According to HSE06, a Co(Hf) center in hafnium zirconate in Pc, #7 (polar orthorhombic phase, Hf and Zr in alternate (001) planes, charge 0, spin 5/2, about C1 symmetry, nucleus: O with 1 Co at 1.96 Å and 2 Zr at 2.05 to 2.17 Å, 1.96 Å from the atom with the most spin) (remark: a lower, rearranged state exists) has a ¹⁷O HFC principal value Aii (lowest in magnitude) of -7.99 MHz, a principal component of A(¹⁷O) with the second-largest magnitude of -11.0 MHz, a largest-magnitude principal value of the ¹⁷O hyperfine tensor of -22.1 MHz and a core spin-polarisation contribution to A_iso(¹⁷O) of 5.31 MHz.
According to HSE06, an Au(i) center in α-aluminium oxide in R-3c, #167 (charge 0, spin 1/2, about C1 symmetry, nucleus: O with 4 Al at 1.84 to 2.10 Å, 2.68 Å from the atom with the most spin) (remark: this charge is never the stable one) has a ¹⁷O HFC principal value Aii (lowest in magnitude) of -45.9 MHz, a principal component of A(¹⁷O) with the second-largest magnitude of -46.0 MHz, a largest-magnitude principal value of the ¹⁷O hyperfine tensor of -57.9 MHz and a core spin-polarisation contribution to A_iso(¹⁷O) of 2.12 MHz.
According to HSE06, the C(O)-Y(Zr) complex in monoclinic zirconium oxide in P21/c, #14 (charge 0, spin 1/2, on the O site with 3 Zr at a mean 2.09 Å, about C1 symmetry, nucleus: O with 3 Zr at 2.07 to 2.10 Å, 2.77 Å from the atom with the most spin) has a ¹⁷O HFC principal value Aii (lowest in magnitude) of -8.50 MHz, a principal component of A(¹⁷O) with the second-largest magnitude of -8.60 MHz, a largest-magnitude principal value of the ¹⁷O hyperfine tensor of -21.4 MHz and a core spin-polarisation contribution to A_iso(¹⁷O) of 3.28 MHz.
According to HSE06, the Ge(La)-Ge(La) complex in A-lanthanum(III) oxide (charge -1, spin 1/2, about C1 symmetry, nucleus: O with 1 Ge at 1.78 Å and 2 La at 2.42 to 2.59 Å, 1.78 Å from the atom with the most spin) (remark: this charge is never the stable one) has a ¹⁷O HFC principal value Aii (lowest in magnitude) of -24.8 MHz, a principal component of A(¹⁷O) with the second-largest magnitude of -25.1 MHz, a largest-magnitude principal value of the ¹⁷O hyperfine tensor of -80.0 MHz and a core spin-polarisation contribution to A_iso(¹⁷O) of 14.7 MHz.
At the HSE06 level, the Li(Ga)-V(O) complex in beta-gallia in C2/m, #12 (charge +1, spin 1/2, on the Ga site with 4 O at a mean 1.84 Å and the O site with 3 Ga at a mean 1.91 Å, about C1 symmetry, nucleus: O with 3 Ga at 1.86 to 1.90 Å, 2.9 Å from the atom with the most spin) shows a ¹⁷O HFC principal value Aii (lowest in magnitude) of 0.97 MHz, a principal component of A(¹⁷O) with the second-largest magnitude of 1.00 MHz, a largest-magnitude principal value of the ¹⁷O hyperfine tensor of -14.1 MHz and a core spin-polarisation contribution to A_iso(¹⁷O) of 4.06 MHz.
According to HSE06, a Tc(Ti) center in rutile (titania) (charge -2, spin 3/2, about Cs symmetry, nucleus: O with 2 Ti at 1.86 to 1.94 Å and 1 Tc at 2.05 Å, 2.05 Å from the atom with the most spin, mean of 2 alike) (remark: this charge is never the stable one) has a ¹⁷O HFC principal value Aii (lowest in magnitude) of 0.57 MHz, a principal component of A(¹⁷O) with the second-largest magnitude of 1.86 MHz, a largest-magnitude principal value of the ¹⁷O hyperfine tensor of -3.75 MHz and a core spin-polarisation contribution to A_iso(¹⁷O) of 1.13 MHz.
At the HSE06 level, the C(O)-Cu(i) complex in alpha-quartz silicon dioxide in P3221, #154 (charge +2, spin 1/2, about C1 symmetry, nucleus: O with 2 Si at 1.69 to 1.70 Å and 1 Cu at 1.89 Å, 3.24 Å from the atom with the most spin) (remark: may be spin-contaminated) shows a ¹⁷O HFC principal value Aii (lowest in magnitude) of 11.9 MHz, a principal component of A(¹⁷O) with the second-largest magnitude of 13.1 MHz, a largest-magnitude principal value of the ¹⁷O hyperfine tensor of 27.4 MHz and a core spin-polarisation contribution to A_iso(¹⁷O) of -3.04 MHz.
According to HSE06, La on Hf's site next to Y on Hf's site in HfO2 in Pca21 (charge -1, spin 1/2, about C1 symmetry, nucleus: O with 3 Hf at 2.11 to 2.24 Å and 1 La at 2.43 Å, 4.59 Å from the atom with the most spin) (remark: this charge is never the stable one; the electron may be partly the host's own) has a ¹⁷O HFC principal value Aii (lowest in magnitude) of -0.87 MHz, a principal component of A(¹⁷O) with the second-largest magnitude of -0.90 MHz, a largest-magnitude principal value of the ¹⁷O hyperfine tensor of -8.68 MHz and a core spin-polarisation contribution to A_iso(¹⁷O) of 2.15 MHz.
At the HSE06 level, the N(O)-Si(Y) complex in cubic yttrium(III) oxide (charge -1, spin 1/2, on the Y site with 6 O at a mean 2.28 Å, about C1 symmetry, nucleus: O with 4 Y at 2.21 to 2.30 Å, 4.17 Å from the atom with the most spin) (remark: this charge is never the stable one) shows a ¹⁷O HFC principal value Aii (lowest in magnitude) of -11.1 MHz, a principal component of A(¹⁷O) with the second-largest magnitude of -11.5 MHz, a largest-magnitude principal value of the ¹⁷O hyperfine tensor of -18.9 MHz and a core spin-polarisation contribution to A_iso(¹⁷O) of 1.48 MHz.
At the HSE06 level, the La(Zr)-V(O) complex in zircon (ZrSiO4) (charge -2, spin 1/2, about Cs symmetry, nucleus: O with 1 Si at 1.61 Å, 1 Zr at 2.08 Å and 1 La at 2.60 Å, 4.67 Å from the atom with the most spin) shows a ¹⁷O HFC principal value Aii (lowest in magnitude) of -5.67 MHz, a principal component of A(¹⁷O) with the second-largest magnitude of -5.74 MHz, a largest-magnitude principal value of the ¹⁷O hyperfine tensor of -7.53 MHz and a core spin-polarisation contribution to A_iso(¹⁷O) of 0.28 MHz.
According to HSE06, Ni on Ti's site in tetragonal SrTiO3 in I4/mcm (charge -1, spin 1/2, about C1 symmetry, nucleus: O with 1 Ni at 1.91 Å, 1 Ti at 1.99 Å and 4 Sr at 2.62 to 2.80 Å, 1.91 Å from the atom with the most spin) (remark: some of the distortion may be the host's own) has a ¹⁷O HFC principal value Aii (lowest in magnitude) of -3.73 MHz, a principal component of A(¹⁷O) with the second-largest magnitude of -14.4 MHz, a largest-magnitude principal value of the ¹⁷O hyperfine tensor of -14.5 MHz and a core spin-polarisation contribution to A_iso(¹⁷O) of -4.54 MHz.
According to HSE06, the P(Si)-Ti(Hf) complex in tetragonal hafnium orthosilicate in I41/amd, #141 (charge -1, spin 1, about Cs symmetry, nucleus: O with 1 Si at 1.60 Å, 1 Hf at 2.16 Å and 1 Ti at 2.19 Å, 2.19 Å from the atom with the most spin, mean of 2 alike) has a ¹⁷O HFC principal value Aii (lowest in magnitude) of 1.56 MHz, a principal component of A(¹⁷O) with the second-largest magnitude of 2.17 MHz, a largest-magnitude principal value of the ¹⁷O hyperfine tensor of 3.27 MHz and a core spin-polarisation contribution to A_iso(¹⁷O) of -0.01 MHz.
According to HSE06, an Os(Zn) center in wurtzite zinc(II) oxide in P63mc, #186 (charge +3, spin 1/2, about Cs symmetry, nucleus: O with 1 Os at 1.79 Å and 2 Zn at 2.16 Å, 1.79 Å from the atom with the most spin) has a ¹⁷O HFC principal value Aii (lowest in magnitude) of 11.9 MHz, a principal component of A(¹⁷O) with the second-largest magnitude of 14.6 MHz, a largest-magnitude principal value of the ¹⁷O hyperfine tensor of -61.1 MHz and a core spin-polarisation contribution to A_iso(¹⁷O) of 18.6 MHz.
At the HSE06 level, the Sc(Mg)-V(O) complex in cubic magnesia in Fm-3m, #225 (charge 0, spin 1/2, about C2v symmetry, nucleus: O with 6 Mg at 2.07 to 2.11 Å, 4.61 Å from the atom with the most spin, mean of 2 alike) shows a ¹⁷O HFC principal value Aii (lowest in magnitude) of 3.94 MHz, a principal component of A(¹⁷O) with the second-largest magnitude of 4.03 MHz, a largest-magnitude principal value of the ¹⁷O hyperfine tensor of 4.81 MHz and a core spin-polarisation contribution to A_iso(¹⁷O) of -0.21 MHz.